Formula; Case; Theory; Remark; Result
perovskite-phase SrZrO3; (001) film, -3% epitaxial strain, P21/m structure, pseudocubic cell with a ≤ b; PBEsol on r²SCAN+rVV10 geometries; not checked against measurements; "average BEC of O along a -2.82 e; average Z*bb(O) -2.82 e; mean Z*cc(O) -2.78 e"
In-substituted rutile TiO2 with interstitial hydrogen (8-f.u. supercell, 1 In_Ti, 1 H_i); lowest-energy config. found, stress = 0, SG P1, ideal rutile axes, a ≤ b; PBEsol on r²SCAN+rVV10 geometries; not checked against measurements; "average BEC of O along a -2.81 e; average Z*bb(O) -2.83 e; mean Z*cc(O) -3.28 e; average BEC of H along a 0.84 e; average Z*bb(H) 0.47 e; mean Z*cc(H) 0.39 e"